{"compound": "Cs2PbGe(211) slab", "space_group": "I-4c2", "method": "r2SCAN", "remark": "perhaps lowered by a distortion", "surface energy γ [J/m^2]": 0.2}
{"compound": "La2ZrS5(011) slab", "space_group": "Pnma", "method": "r2SCAN+rVV10", "surface energy γ [J/m^2]": 0.8}
{"compound": "TiBeB(0001) slab", "space_group": "P63/mmc", "method": "r2SCAN", "surface energy γ [J/m^2]": 2.6}
{"compound": "PdS(101) slab", "space_group": "P42/mmc", "method": "r2SCAN", "surface energy γ [J/m^2]": 0.7}
{"compound": "CaAl3", "space_group": "P63/mmc", "system": "(10-10) surface", "method": "r2SCAN", "surface energy γ [J/m^2]": 0.9}
{"compound": "Cs6Sn2O7(101) slab", "space_group": "P21/c", "method": "r2SCAN", "surface energy γ [J/m^2]": 0.2}
{"compound": "WC-type ZrTe(21-31) slab", "method": "r2SCAN", "surface energy γ [J/m^2]": 0.9}
{"compound": "PdSi64(100) slab", "space_group": "P-43m", "method": "r2SCAN", "remark": "may be polar", "surface energy γ [J/m^2]": 1.5}
{"compound": "Ta4C3SCl(0001) slab", "space_group": "R3m", "method": "r2SCAN", "surface energy γ [J/m^2]": 0.1}
{"compound": "CsRb2GaOS2", "space_group": "P21/c", "system": "(010) surface", "method": "r2SCAN", "surface energy γ [J/m^2]": 0.3}
{"compound": "CaOs2O6(10-12) slab", "space_group": "P-31m", "method": "r2SCAN", "surface energy γ [J/m^2]": 0.9}
{"compound": "ZnTiN2", "space_group": "Pna21", "system": "(210) surface", "method": "r2SCAN", "remark": "may be polar", "surface energy γ [J/m^2]": 1.9}
{"compound": "Ta8MoGa2Sn", "space_group": "C2/c", "system": "(102) surface", "method": "r2SCAN", "surface energy γ [J/m^2]": 2.2}
{"compound": "La4GeI5", "space_group": "C2/m", "system": "(201) surface", "method": "r2SCAN+rVV10", "surface energy γ [J/m^2]": 0.3}
{"compound": "In2AlSb3", "space_group": "I-4m2", "system": "(116) surface", "method": "r2SCAN+rVV10", "surface energy γ [J/m^2]": 0.6}
{"compound": "Mg2HfTi2C2O3", "space_group": "R-3m", "system": "(10-17) surface", "method": "r2SCAN", "surface energy γ [J/m^2]": 1.7}